Q: What does PBEsol+DMFT give for Al₈Fe₄Hf (I4/mmm, No. 139) (external pressure of 7.5 GPa)?
A: The largest long-lived d-shell local moment in the paramagnetic state is 0.786 Bohr magnetons, the maximum equal-time d-shell moment is 1.804 Bohr magnetons and the quasiparticle mass enhancement is 2.228.

Q: What does PBEsol+DMFT give for Al₄Ni₇Sn (P-3m1, No. 164)?
A: The largest long-lived d-shell local moment in the paramagnetic state is 0.068 Bohr magnetons, the maximum equal-time d-shell moment is 0.978 Bohr magnetons and the quasiparticle mass enhancement is 1.289.

Task: estimate the PBEsol+DMFT result for LaNNi₂Si₂ (P4/mmm, No. 123).
Answer: largest long-lived d-shell local moment in the paramagnetic state 0.067 Bohr magnetons, maximum equal-time d-shell moment 1.043 Bohr magnetons and quasiparticle mass enhancement 1.179

Task: estimate the PBEsol+DMFT result for Ni2Mn (P-3m1) (remark: not the ground state).
Answer: largest long-lived d-shell local moment in the paramagnetic state 3.194 Bohr magnetons and maximum equal-time d-shell moment 3.433 Bohr magnetons

Q: What does PBEsol+DMFT give for cubic GaMn₃ (Fm-3m, No. 225) (+3% biaxial strain in (111), no Poisson relaxation)?
A: The largest long-lived d-shell local moment in the paramagnetic state is 2.610 Bohr magnetons and the maximum equal-time d-shell moment is 3.032 Bohr magnetons.

Q: What does PBEsol+DMFT give for Bi₂MnO₉Sr₃ (P-3m1, No. 164)?
A: The largest long-lived d-shell local moment in the paramagnetic state is 3.248 Bohr magnetons and the maximum equal-time d-shell moment is 3.438 Bohr magnetons.

Q: What does PBEsol+DMFT give for Co₃Fe₄Pt (I4/mmm, No. 139)?
A: The largest long-lived d-shell local moment in the paramagnetic state is 2.224 Bohr magnetons and the maximum equal-time d-shell moment is 2.583 Bohr magnetons.

Q: What does PBEsol+DMFT give for InPd₃ (Pm-3m, No. 221)?
A: The largest long-lived d-shell local moment in the paramagnetic state is 0.031 Bohr magnetons, the maximum equal-time d-shell moment is 0.673 Bohr magnetons and the quasiparticle mass enhancement is 1.056.

Q: What does PBEsol+DMFT give for Ba₂IrNbO₆ (Fm-3m, No. 225)?
A: The largest long-lived d-shell local moment in the paramagnetic state is 0.000 Bohr magnetons and the maximum equal-time d-shell moment is 1.407 Bohr magnetons.

Q: What does PBEsol+DMFT give for CoNi₄Ru₃ (P4/mmm, No. 123)?
A: The largest long-lived d-shell local moment in the paramagnetic state is 1.095 Bohr magnetons, the maximum equal-time d-shell moment is 1.672 Bohr magnetons and the quasiparticle mass enhancement is 1.980.

Q: What does PBEsol+DMFT give for CoIr₂Zr₄ (R-3m, No. 166) (external pressure of 16 GPa)?
A: The largest long-lived d-shell local moment in the paramagnetic state is 0.584 Bohr magnetons, the maximum equal-time d-shell moment is 1.526 Bohr magnetons and the quasiparticle mass enhancement is 1.401.

Task: estimate the PBEsol+DMFT result for L12 Mn3Ge (Pm-3m).
Answer: largest long-lived d-shell local moment in the paramagnetic state 2.844 Bohr magnetons and maximum equal-time d-shell moment 3.205 Bohr magnetons

Task: estimate the PBEsol+DMFT result for Fe₃S₂Sn (P6₃/mmc, No. 194).
Answer: largest long-lived d-shell local moment in the paramagnetic state 2.675 Bohr magnetons and maximum equal-time d-shell moment 2.847 Bohr magnetons

Q: What does PBEsol+DMFT give for AgF₃Mn (Pm-3m, No. 221) (in the AgZnF₃ lattice)?
A: The largest long-lived d-shell local moment in the paramagnetic state is 4.874 Bohr magnetons and the maximum equal-time d-shell moment is 4.886 Bohr magnetons.

Task: estimate the PBEsol+DMFT result for C₄CrSiTi₂ (P3m1, No. 156).
Answer: largest long-lived d-shell local moment in the paramagnetic state 1.201 Bohr magnetons and maximum equal-time d-shell moment 2.151 Bohr magnetons

Q: What does PBEsol+DMFT give for LuNi₃Si₂ (P6/mmm, No. 191)?
A: The largest long-lived d-shell local moment in the paramagnetic state is 0.066 Bohr magnetons, the maximum equal-time d-shell moment is 0.998 Bohr magnetons and the quasiparticle mass enhancement is 1.193.